First-principles data

Within RPBE, substitutional Zr on Al sites at the (112)[1-10] symmetric tilt grain boundary of θ-phase CuAl<sub>2</sub> (0.83 nm² per solute atom) (remark: not checked against measurements; the fracture surfaces are metastable) is found to have a Rice-Wang change in work of separation per solute atom, solute at its most stable site on either fracture surface (negative if embrittling) of 0.18 eV.

interstitial B at the metastable form of the coincidence interface of C54 TiSi2(001) with N-terminated TiN(111) (one solute atom per 1.38 nm², matched at 7:19 surface cells, rotated by 4.2°, TiN strained by -3.1% and -3.6%, with a the shortest axis and c the longest) was studied in RPBE (remark: the same calculation in r2SCAN missed its lab check; an idealized interface, with no sites tried inside the TiN; the clean interface may be only metastable; the fracture surfaces are metastable; may depend strongly on the coverage; the host has moments that may be an artifact; the conductor would break within itself first), where its solute-induced change in the work of separation per solute atom in the Rice-Wang model, solute on the TiSi<sub>2</sub> side after fracture (negative = embrittling) equals -0.28 eV.

Within RPBE, Mg segregated at the Σ9 (221)[1-10] symmetric tilt grain boundary in fcc Rh (0.87 nm² per solute atom) (remark: only its sign in r2SCAN was checked against measurements) is found to have a Rice-Wang change in work of separation per solute atom, solute at its most stable site on either fracture surface (negative if embrittling) of -0.66 eV.

Within r2SCAN meta-GGA, phosphorus at the coincidence-lattice interface of rhodium (111) with the oxygen-terminated (0001) face of α-quartz SiO<sub>2</sub> (interfacial solute density of one atom per 0.81 nm², 13:4 surface cells in coincidence at 13.9°, SiO<sub>2</sub> side strained by -1.5% and -1.5%) (remark: this method missed its lab check; an idealized interface, with no sites tried inside the SiO2; a lower, rearranged form isn't counted; may depend strongly on the coverage; the host has moments that may be an artifact; the fracture surfaces are metastable; the bare oxygen-rich face may have a lower form) is found to have an effect of solute on work of separation, per solute atom, Rice-Wang (positive = cohesion-enhancing, negative = embrittling), Rh-side fracture surface carrying the solute of -0.63 eV and a ΔW<sub>sep</sub> (solute on the Rh fracture surface) of -0.12 J/m².

Na at the coincidence interface of Cu(111) with N-terminated TiN(111) (one solute atom per 0.66 nm², matched at 4:3 surface cells, rotated by 30°, TiN strained by -2.4% and -2.4%) was studied in DFT (PBEsol) (remark: the same calculation in r2SCAN missed its lab check; an idealized interface, with no sites tried inside the TiN; the two sides sheared, so it depends on the coverage), where its solute-induced change in the work of separation per solute atom in the Rice-Wang model, solute on the TiN side after fracture (negative = embrittling) equals -3.49 eV.

sulfur substituted on an Si site at the coincidence interface of tetragonal MoSi<sub>2</sub>(110) with TiN(001) (interfacial solute density of one atom per 1.06 nm², 6:12 surface cells in coincidence at 1.7°, TiN side strained by 2.7% and -3.8%) was studied in DFT (PBEsol) (remark: the same calculation in r2SCAN missed its lab check; an idealized interface, with no sites tried inside the TiN), where its solute-induced change in the work of separation per solute atom in the Rice-Wang model, solute on the TiN side after fracture (negative = embrittling) equals 1.02 eV.

Within RPBE, Mg at the Ru(0001)/O-terminated α-quartz SiO<sub>2</sub>(0001) coincidence interface (interfacial solute density of one atom per 0.82 nm², 13:4 surface cells in coincidence at 13.9°, SiO<sub>2</sub> side strained by -0.9% and -0.9%) (remark: the same calculation in r2SCAN missed its lab check; an idealized interface, with no sites tried inside the SiO2; a lower, rearranged form isn't counted; the fracture surfaces are metastable; the bare oxygen-rich face may have a lower form) is found to have an effect of solute on work of separation, per solute atom, Rice-Wang (positive = cohesion-enhancing, negative = embrittling), Ru-side fracture surface carrying the solute of 1.59 eV.

Within r2SCAN meta-GGA, S on the Rh site at the coincidence interface between RhAl(110) and O-terminated α-quartz SiO<sub>2</sub>(0001) (interfacial solute density of one atom per 1.25 nm², 10:6 surface cells in coincidence at 0°, SiO<sub>2</sub> side strained by 0.9% and -1.1%) (remark: this method missed its lab check; an idealized interface, with no sites tried inside the SiO2; the partner has distorted; the fracture surfaces are metastable; the conductor would break within itself first; the bare oxygen-rich face may have a lower form) is found to have a solute-induced change in the work of separation per solute atom in the Rice-Wang model, solute on the RhAl side after fracture (negative = embrittling) of -0.86 eV and a solute effect on work of separation, ΔW<sub>sep</sub> per unit area, solute on the RhAl cleavage surface of -0.11 J/m².